| compound | symmetry | system | functional | remark | result | measured |
|---|---|---|---|---|---|---|
| Mo-for-Ta substitution in amorphous Ru37Ta37N26 | - | site-averaged | r2SCAN meta-GGA | not checked against measurements; a learned potential made the glass; some hops differ from the host atom's; only 2 sites gave a value; sites were chosen for an easy hop of the host's atom | binding energy to a neighboring Ta vacancy (positive = attractive) -0.04 eV; vacancy-hop activation energy relative to Ta self-diffusion (migration barrier difference minus binding energy) 0.09 eV | - |
| N + Ir system (two neutral atoms in free space) | - | lowest-lying state found, measured from the free-atom dissociation limit | scalar-relativistic PBE0 | not checked against measurements | interaction energy at a separation of 0.5 Å 811.3 eV; interaction energy at a separation of 0.6 Å 444.9 eV; interaction energy at a separation of 0.7 Å 244.6 eV | - |
| F⁻-induced Si–N bond scission in Si(OH)3-NHSiH3 (a cluster representing silicon nitride) in water | - | no further explicit waters, etchant at 1 mol/L, associative path | DLPNO-CCSD(T)/CBS//B3LYP-D4 plus ωB97M-V/SMD solvation | this method missed its lab check; the change with temperature is unreliable; with so few waters the separated reactants lie too high, so the etchant seems too reactive; ωB97M-V's Si-N barriers are far below those from measured etch rates | log10 k (Eyring, per bond, k in s⁻¹, 80 °C, 1 M etchant) 1.6 | - |
| chlorinated monoclinic HfO2(-111), with 9.2 Cl per nm² | - | reaction Hf* + 4 Cl* + 2 PEt3(g) → Hf vacancy + HfCl4(PEt3)2(g) at a top Hf atom (originally bonded to 4 O and 3 Cl), 1.31 nm² cell | rev-vdW-DF2//r²SCAN+rVV10 | not checked against measurements; includes the strain of a crowded layer; may include a rearrangement of the surface | overall reaction energy per atom removed -1.08 eV | - |
| oxygen vacancy near the a-ZrO2/a-Al2O3 interface | - | 5.7 Å from interface 1 in a-ZrO2, coordinated by 3 Zr | TASK | one site in one model; the glass itself may hold the carrier; the same calculation in HSE06 missed its lab check | (+1/0) charge transition level above the VBM of amorphous ZrO2 4.07 eV | - |
| P in place of one Ni atom 1.4 Å below the Al-terminated NiAl(100) surface | - | - | r²SCAN+rVV10 on rescaled rev-vdW-DF2 geometries | the same calculation in rev-vdW-DF2 missed its lab check on pure metals; the clean slab may be magnetic; metastable, as the impurity lies over 1 eV lower away from the site | substitution energy ΔE_sub (P source: PH3 gas minus 3/2 H2, Ni sink: bulk ferromagnetic Ni) 1.90 eV | - |
| diamond cubic Si | Fd-3m, cubic | defect pair of substitutional Au and an O interstitial, charge 0, Cs symmetry, local vibrational mode: the 2nd highest of 2, mostly of atoms other than the defect's O | HSE06 at r²SCAN's lattice | - | harmonic vibrational frequency (64-site supercell, single k-point) 604 1/cm | - |
| transition state for the gas-phase protolysis reaction WOF4 + HI → WOF3I + HF | - | on the singlet potential energy surface | ωB97X-D3(BJ) | - | H···F separation in the nascent bond 1.17 Å; Mayer bond order of the forming H-F bond 0.43 | - |
| a-InGaZnO4 | - | O atom (bonded to 3 In; 3.16 Å from the defect) at an O vacancy (charge +2; the missing O was bonded to 3 In and 1 Ga; nearest metals Ga at 2.2 Å, In at 2.2 Å, In at 2.3 Å, In at 2.6 Å and Ga at 3.4 Å) | LAK on r²SCAN geometries | such values missed their lab check; a learned potential made the glass | ¹⁷O C_Q 3.79 MHz | - |
| thermal ALD of Ir on Ir(111) from Ir(cod)Cp, then HCHO | - | doses: 10 Pa for 2 s then 100 Pa for 10 s, with 5 s purges, cod: 1,5-cyclooctadiene | a mean-field microkinetic model on RPBE//rev-vdW-DF2 (worse than guessing on published processes) | this model missed its lab check; the model has no sink for the precursor's carbon, so any that stays limits growth; no growth of Ir; that may be false, as this functional puts deposition too far uphill | net Ir growth per cycle at 100 °C 0.00 atoms/nm²; net Ir growth per cycle at 200 °C 0.00 atoms/nm²; net Ir growth per cycle at 300 °C 0.00 atoms/nm²; net Ir growth per cycle at 400 °C 0.00 atoms/nm² | - |
| interstitial O in amorphous In-Ga-Zn-O with an In:Ga:Zn atomic ratio of 5:1:6 | - | at a site where it rests at charge 0 as a peroxide ion, with O bonded to Ga at 1.88 Å, In at 2.37 Å, and O bonded to Zn at 2.01 Å, Zn at 2.12 Å, In at 2.36 Å | HSE06 hybrid DFT | a learned potential made the glass; not checked against measurements, and a related check on crystals missed; one site in one model; includes a lasting rearrangement of the glass | (0/2-) CTL above the VBM 1.24 eV | - |
| pristine Re(0001) surface | - | etch step HCl(g) → Cl (on 3 Re) + H (on 3 Re) (HCl breaking its H-Cl bond), lateral cell area of 1.05 nm² | r²SCAN+rVV10 | the saddle may be that of another motion | zero-point correction to the activation barrier from the adsorbed state -0.03 eV; ZPE correction to the transition-state energy (vs. separated reactants) 0.00 eV | - |
| diamond-cubic Ge | Fd-3m, cubic | - | r2SCAN meta-GGA | - | cell parameter a 5.680 Å | a = 5.658 Å (diamond, table headed low temperature) |
| V + Hg system (two neutral atoms in free space) | - | lowest-lying state found, measured from the free-atom dissociation limit | scalar-relativistic PBE0 | not checked against measurements | interaction energy at a separation of 2.2 Å 1.089 eV; interaction energy at a separation of 2.4 Å 0.198 eV; interaction energy at a separation of 2.6 Å -0.169 eV | - |
| dehydrated amorphous SiO2 with 1.4 free OH groups per nm² and strained, exposed Si atoms | - | reaction PH3 → PH2* + H* (with the H going to the surface's O, opening one of the surface's Si-O bonds), lateral cell area: 1.45 nm² | r²SCAN+rVV10 | one patch of a glass that a learned potential made; the slab has a lower form | H–O separation at the saddle point for the bond that forms 1.61 Å; P–Si separation at the saddle point for the bond that forms 2.25 Å; P–H separation at the saddle point for the bond that breaks 1.45 Å; O–Si separation at the saddle point for the bond that breaks 2.79 Å; lower bound on the magnitude of the imaginary vibrational frequency at the transition state 866 1/cm; ZPE correction to the transition-state energy, relative to the separated reactants 0.04 eV | - |
| the reaction RhCp(CO)* → Rh(CO)* + (Cp)* on Si-terminated MnP-type RhSi(011) (axes b < a < c) | - | - | optB88-vdW//rev-vdW-DF2 | the same calculation in rev-vdW-DF2 missed its lab check; a much lower path may exist; DFT didn't follow the whole path | E_TS − E_IS, with the adsorbed reactant as initial state 1.23 eV | - |
| β-Si3N4 | - | Ta-on-Si substitution, charge state +1, free-carrier scattering neglected, defect concentration 1 × 10²⁰ cm⁻³, directionally averaged | PBEsol (partly with r²SCAN force constants) + T-matrix and Boltzmann transport | the same calculation in r2SCAN missed its lab check on dopants that give free carriers; the defect's scattering is probably a little low; this method makes the pure crystal's conductivity far too high | lattice thermal conductivity κ_L at room temperature for a boundary mean free path of 20 nm 16.2 W/m-K; lattice thermal conductivity κ_L at room temperature for a boundary mean free path of 100 nm 27.3 W/m-K; lattice thermal conductivity κ_L at room temperature for a boundary mean free path of 1000 nm 37.1 W/m-K | - |
| TiN(111) ending in a complete oxygen layer at the would-be nitrogen sites, with every third O atom bonded to H | - | full inhibitor layer of trimethoxy(propyl)silane (bound by Si(nPr)(OMe)3 + H* → SiC5H13O2* + CH4O), grafting density 1.8 molecules/nm², 1.62 nm² simulation cell | RPBE//r²SCAN+rVV10 | r2SCAN+rVV10 missed its lab check on layers' densities and losses | mean energy of reaction per molecule 0.57 eV; reaction energy for returning the most weakly bound molecule to the layer 0.88 eV | - |
| gas-phase dissociative ionization e⁻ + SnMe3(NH2) → SnMe3⁺ + NH2 + 2 e⁻ | - | - | CCSD(T)//ωB97X-D3(BJ) | not checked against measurements | reaction threshold energy from thermochemistry at 0 K 9.71 eV | - |
| Ir-for-Ti substitution in amorphous TiSi | - | site-averaged | r2SCAN meta-GGA | not checked against measurements; a learned potential made the glass; sites were chosen for an easy hop of the host's atom | activation barrier for a jump into an adjacent vacant Ti site 0.77 eV | - |
| gaseous CuHCl | - | name: chlorohydridocopper | ωB97M-V//ωB97X-D3(BJ) | not checked against measurements; the double hybrid and the other functionals disagree | vertical electron affinity (VEA) 3.42 eV; adiabatic electron affinity (EA_a) 3.42 eV; VDE of the anion 3.48 eV | - |
| B4 Co2 Mo1 | Immm, orthorhombic | r2SCAN-optimized geometry with lattice parameters a < b < c | HSE06 + Boltzmann transport with a constant mean free path | not checked against measurements | transverse ordinary magnetoresistance Δρ/ρ_0 (three-axis mean, B × mean free path = 100 T·nm) 0.58 %; transverse ordinary magnetoresistance Δρ/ρ_0 (three-axis mean, B × mean free path = 1000 T·nm) 24 %; longitudinal orbital magnetoresistance Δρ/ρ at Bℓ = 100 T nm, averaged over three axes 0.26 %; longitudinal orbital magnetoresistance Δρ/ρ at Bℓ = 1000 T nm, averaged over three axes 11 % | - |
| the gas-phase reaction Te(tBu)2 + NH3 → Te(tBu)(NH2) + isobutane | - | - | transition-state theory on ωB97M(2)//PBE0-D3(BJ) | not checked against measurements; the barrier from the reactants' complex may be much higher | log10(k′/s⁻¹), with k′ the pseudo-first-order rate constant at 100 Pa co-reactant and 200 °C -24.6; log10(k′/s⁻¹), with k′ the pseudo-first-order rate constant at 100 Pa co-reactant and 300 °C -19.8; log10(k′/s⁻¹), with k′ the pseudo-first-order rate constant at 100 Pa co-reactant and 400 °C -16.5 | - |
| vapor-phase elimination of atomic O from AsOI to give AsI | - | - | ωB97M-V//ωB97X-D3(BJ) | not checked against measurements | bond dissociation energy D_0 4.91 eV | - |